{"formula": "BaIrP", "sg": "P213", "case": "(110) surface, ending in Ba over BaIrP", "xc": "DFT (r2SCAN)", "work function Φ [eV]": 1.80}
{"formula": "Nb4PtCo2Se12", "sg": "C2/m, no. 12", "xc": "r2SCAN+rVV10", "distance of closest approach between atoms of different layers [Å]": 3.47}